* Ba2NCl in R-3m: r²SCAN+rVV10 constant-volume specific heat capacity at 298 K 0.294 J g⁻¹ K⁻¹
* Ag2SiS3 in Cc: r2SCAN (remark: signs depend on the cell's orientation) piezoelectric polarisation per unit strain, e11 -0.32 C/m2, piezoelectric polarisation per unit strain, e12 0.27 C/m2, piezoelectric polarisation per unit strain, e13 0.17 C/m2, piezoelectric polarisation per unit strain, e15 -0.14 C/m2, piezoelectric polarisation per unit strain, e24 -0.27 C/m2, piezoelectric polarisation per unit strain, e26 0.33 C/m2
* Zn2InPN4 in Pmn21, electrons: HSE06 + spin-orbit coupling S at carrier concentration 1e+18 cm⁻³ and T = 600 K -424 μV K⁻¹, S at carrier concentration 1e+19 cm⁻³ and T = 600 K -232 μV K⁻¹, S at carrier concentration 1e+20 cm⁻³ and T = 600 K -81 μV K⁻¹
* Zn2HfO4 in C2/m, holes: r²SCAN + spin-orbit coupling S at carrier concentration 1e+18 cm⁻³ and T = 600 K 744 μV K⁻¹, S at carrier concentration 1e+19 cm⁻³ and T = 600 K 546 μV K⁻¹, S at carrier concentration 1e+20 cm⁻³ and T = 600 K 356 μV K⁻¹, S at carrier concentration 1e+21 cm⁻³ and T = 600 K 198 μV K⁻¹